| Crystal | Space group | Method | Remark | E_mix (ref. ScIn2GaO6 and ScAl2GaO6, both R3) [meV atom⁻¹] |
|---|---|---|---|---|
| GaInAlScO6 | R3 | HSE06 hybrid DFT | doubtful: it includes the strain energy of another functional's geometry | -1.265 |